First-principles data

Compound & Case & Method & Remark & Result \\
\hline
bare (101̄0) surface of AlN & ordered monolayer of the sulfonic acid C6H6O3S (R-SO3H → RSO3* + H*, R = phenyl, H* on a surface anion), 4.32 molecules per nm², 2 per cell & rev-vdW-DF2 & - & average number of bonds formed with the substrate 1.5 per molecule; mean bonding distance between oxygen in the molecule and aluminum in the surface 1.85 Å \\
bare Al(111) substrate & ordered monolayer of the thiol C7H8S (R-SH → RS* + ½ H2, R = benzyl), 4.15 molecules per nm², 2 per cell & rev-vdW-DF2 & - & average number of bonds formed with the substrate 2 per molecule; mean bonding distance between sulfur in the molecule and aluminum in the surface 2.44 Å \\
bare α-Al2O3(0001) & ordered monolayer of the carboxylic acid C7HF5O2 (R-COOH → RCOO* + H*, R = pentafluorophenyl, H* on a surface anion), 2.56 molecules per nm², 1 per cell & rev-vdW-DF2 & - & average number of bonds formed with the substrate 1 per molecule; O(molecule)–Al(surface) bond length 1.83 Å \\
clean monoclinic HfO₂(001) & ordered monolayer of the carboxylic acid C13H10O2 (R-COOH → RCOO* + H*, R = biphenyl-4-yl, H* on a surface anion), 3.79 molecules per nm², 2 per cell & rev-vdW-DF2 & includes a rearrangement of the surface & average number of bonds formed with the substrate 3 per molecule; mean bonding distance between oxygen in the molecule and hafnium in the surface 2.33 Å \\
bare rutile SnO2(110) & ordered monolayer of the phosphonic acid C6H2F5O3P (R-PO(OH)2 → RPO3H* + H*, R = pentafluorophenyl, H* on a surface anion), 3.11 molecules per nm², 2 per cell & rev-vdW-DF2 & sensitive to the slab's thickness; protons moved, so the layer isn't quite the equation's product & average number of bonds formed with the substrate 1.5 per molecule; mean bonding distance between oxygen in the molecule and tin in the surface 2.09 Å \\
bare wurtzite ZnO(10-10) & ordered monolayer of the phosphonic acid C12H11O3P (R-PO(OH)2 → RPO3H* + H*, R = biphenyl-4-yl, H* on a surface anion), 2.98 molecules per nm², 1 per cell & rev-vdW-DF2 & - & average number of bonds formed with the substrate 2 per molecule; mean bonding distance between oxygen in the molecule and zinc in the surface 1.96 Å \\
bare ZrN(100) & ordered monolayer of the amine C6H7N (R-NH2 → RNH2*, R = phenyl), 3.18 molecules per nm², 1 per cell & rev-vdW-DF2 & - & average number of bonds formed with the substrate 1 per molecule; N(molecule)–Zr(surface) bond length 2.46 Å \\
clean monoclinic WO₃(001) & ordered monolayer of the thiol C7H8S (R-SH → RS* + H*, R = benzyl, H* on a surface anion), 3.69 molecules per nm², 2 per cell & rev-vdW-DF2 & protons moved, so the layer isn't quite the equation's product & average number of bonds formed with the substrate 1 per molecule; mean bonding distance between sulfur in the molecule and tungsten in the surface 2.81 Å \\
bare (110) surface of NiAl & ordered monolayer of the carboxylic acid C13H10O2 (R-COOH → RCOO* + ½ H2, R = biphenyl-4-yl), 3.46 molecules per nm², 2 per cell & rev-vdW-DF2 & - & average number of bonds formed with the substrate 2 per molecule; mean bonding distance between oxygen in the molecule and aluminum in the surface 1.90 Å \\
bare monoclinic ZrO2(001) & ordered monolayer of C6H6O (R-OH → RO* + H*, R = phenyl, H* on a surface anion), 3.73 molecules per nm², 1 per cell & rev-vdW-DF2 & - & average number of bonds formed with the substrate 2 per molecule; mean bonding distance between oxygen in the molecule and zirconium in the surface 2.21 Å \\
bare Ir(111) & ordered monolayer of the carboxylic acid C8H8O2 (R-COOH → RCOO* + ½ H2, R = benzyl), 5.24 molecules per nm², 2 per cell & rev-vdW-DF2 & - & average number of bonds formed with the substrate 2 per molecule; mean bonding distance between oxygen in the molecule and iridium in the surface 2.11 Å \\
bare Ta(110) & ordered monolayer of the phosphonic acid C8H19O3P (R-PO(OH)2 → RPO3H* + ½ H2, R = octyl), 5.21 molecules per nm², 2 per cell & rev-vdW-DF2 & - & average number of bonds formed with the substrate 3 per molecule \\